Calculated properties

LaHgPb (#186) (on the lattice of EuHgPb) was studied in HSE06, where its calculated VBM–CBM gap equals 0.00 eV. AgAuIn4 (#40) was studied in HISS, where its calculated VBM–CBM gap equals 0.00 eV. zinc orthosilicate-II (at 2.5 GPa) was studied in r2SCANh, where its calculated VBM–CBM gap equals 4.38 eV. Experimentally, Zn2SiO4 (willemite, R-3) at ambient pressure has a band gap of 5.4 eV. TiCrIrZn (F-43m) (-2% uniaxial strain along [001]) was studied in rSCAN, where its calculated VBM–CBM gap equals 0.00 eV. Pb2ScBiO6 (Fm-3m) was studied in LDA, where its calculated VBM–CBM gap equals 2.11 eV. Cu4Cd2Ge2SeSTe6 (Cm) (-1.5% biaxial strain in the (001) plane) was studied in B3PW91, where its calculated VBM–CBM gap equals 0.94 eV. Within HSE06, indium pyrosilicate (#227) (+2% biaxial strain in the (001) plane) is found to have a calculated VBM–CBM gap of 3.46 eV. Within r2SCAN, lead diiodide (#62) is found to have a calculated VBM–CBM gap of 2.72 eV. Experiment gives PbI2 (P-3m1) a band gap of 2.34 eV (298 K). LiBaYICl5 (#1) (on the lattice of LiBaBiICl5) was studied in DD-r2SCANH, where its calculated VBM–CBM gap equals 6.73 eV. InC4O2F2 (#2) was studied in HSEsol, where its calculated VBM–CBM gap equals 2.07 eV. Within PBEsol+DMFT, TiFe2Ga (#225) (-1.5% biaxial strain in the (001) plane) is found to have a calculated VBM–CBM gap of 0.00 eV. Rb2NiF5 (#123) (spins alternating (110) planes) was studied in r2SCAN, where its calculated VBM–CBM gap equals 0.61 eV. Within HSE06, Al3B3N3SbP2 (P31m) (+1.5% biaxial strain in the (0001) plane) is found to have a calculated VBM–CBM gap of 1.25 eV. Within HSE03, VZr3Se5Te3 (#156) (on the lattice of VPt3Se5Te3) is found to have a calculated VBM–CBM gap of 0.00 eV. Within PBEsol, InGaBi2 (#12) (+1.6% biaxial strain in the (001) plane) is found to have a calculated VBM–CBM gap of 0.00 eV. Within HSE06+D3(BJ), Cu2S3 (R-3m) is found to have a calculated VBM–CBM gap of 0.00 eV.